First-principles data

- CaGe4O9 (C2): DFT (PBEsol) volume 12.1 Å³/atom
- NbAuAl2 (P4/mmm, no. 123): PET-OMat-S (machine-learned potential) lowest optical phonon at the zone centre (negative if imaginary) 96.94 cm⁻¹
- TaCr2Mn (F-43m, no. 216), (111) biaxial strain, ε∥ = +2.4%, ε⊥ = 0: PET-OMat-S (machine-learned potential) lowest optical phonon at the zone centre (negative if imaginary) 202.2 cm⁻¹
- Ag3SbTe4 (C2/m, no. 12): DFT (r2SCAN) density of states within about 0.4 eV of the Fermi level 0.410 states/eV per atom
- CuAlCOCl4 (P-1, no. 2), +1% axial strain along [100] at fixed cross-section: PET-OMat-S+D3(BJ) (machine-learned potential) lowest optical phonon at the zone centre (negative if imaginary) 25.60 cm⁻¹
- InAlBAs3 (Cm, no. 8): hybrid DFT (HSE06) calculated band gap 1.02 eV
- Y4FeRuNi2 (I4/mmm, no. 139), -2.25% equibiaxial strain in (110): r2SCAN+rVV10 volume 18.3 Å³/atom
- PbZrO3 (lead(II) zirconate) (P21/m, no. 11), under 8 GPa: DFT (PBEsol) static dielectric constant 25.9; vs observed: PbZrO3 (Pbam) at ambient pressure: static permittivity 110 (antiferroelectric)